Computed values

PBE gives a neutral nitrogen vacancy (site 5 of 8) in GeSi₂N₄ (Pm, monoclinic) (28-atom supercell, referenced to the pure elements) a formation enthalpy of 5.29 eV.
PBE predicts that a neutral aluminum vacancy in In₃AlP₂Sb₂ (R3m, rhombohedral) (32-atom supercell, referenced to the pure elements) (remark: doubtful: it includes the strain energy of another functional's geometry) has a formation enthalpy of 1.09 eV.
PBEsol predicts that a neutral carbon vacancy in Al₂CO (P6̄m2, hexagonal) (32-atom supercell, referenced to the pure elements) (remark: doubtful) has a formation enthalpy of 4.18 eV.
LDA predicts that the neutral hydrogen interstitial in TiMoS₃Se (P3m1, trigonal) (24-atom supercell, referenced to the pure elements) has a formation enthalpy of -0.38 eV.
rSCAN predicts that a neutral phosphorus vacancy in AlP (Pa3̄, cubic) (32-atom supercell, Al-rich conditions) (remark: doubtful: it includes the strain energy of another functional's geometry) has a formation enthalpy of 2.49 eV.
PBE+D3(BJ) gives the neutral selenium self-interstitial in W₃MoS₄Se₄ (P1, triclinic) (24-atom supercell, referenced to the pure elements) a formation enthalpy of 3.27 eV.
PET-OMat-S (machine-learned potential) gives a neutral chromium antisite on the titanium site (site 2 of 2) in Ti₃CrN₄ (P4/mmm, tetragonal) (32-atom supercell, referenced to the pure elements) a formation enthalpy of 2.84 eV.
MACE-MPA-0 (machine-learned potential) predicts that a neutral aluminum vacancy (13-fold site) in CoAl₃ (P4/mmm, tetragonal) (32-atom supercell, Co-rich conditions) has a formation enthalpy of 1.46 eV.
LDA gives a neutral germanium vacancy in Si₄Ge₃C (P4̄3m, cubic) (32-atom supercell, referenced to the pure elements) (remark: doubtful: it includes the strain energy of another functional's geometry) a formation enthalpy of 2.80 eV.
PBE gives a neutral Pd interstitial in tetragonal PdO (P42/mmc) (32-atom cell, Pd-rich) (remark: doubtful) a formation enthalpy of 3.09 eV.
r2SCAN predicts that the neutral iridium self-interstitial in RuIrBr₆ (P3̄1m, trigonal) (24-atom supercell, referenced to the pure elements) (remark: doubtful: it includes the strain energy of another functional's geometry) has a formation enthalpy of 3.29 eV.
PBEsol predicts that a neutral carbon vacancy in YC₆ (P6₃/mmc, hexagonal) (42-atom supercell, C-rich conditions) has a formation enthalpy of 2.31 eV.